{"formula": "rock-salt MgS", "sg": "Fm-3m", "case": "at 15 GPa", "xc": "PBE", "compression modulus [GPa]": 131, "measured": "MgS (Fm-3m) at ambient pressure: bulk modulus = 78.9 GPa"}